DFT results

Cl⁺ fragment ion production via e⁻ + TaFCl4 → TaFCl3 + Cl⁺ + 2e⁻ in the gas phase by r2SCAN-D4//ωB97X-D3(BJ) (remark: not checked against measurements) → thermochemical onset at 0 K 17.01 eV